First-principles data

Crystal, Case, Method, Mean Bader charge of Nb [e], Mean Bader charge of Hf [e], Mean Bader charge of Zr [e], Mean Bader charge of Sr [e], Mean Bader charge of O [e]
polar orthorhombic (Pca21) Hf0.5Zr0.5O2 with Sr on 6.25% of the cation sites and Nb on 12.5% of the cation sites, "stress-free, one quasi-random Hf13Zr13Nb4Sr2O64 cell", r2SCAN+rVV10, 2.87, 2.73, 2.69, 1.59, -1.33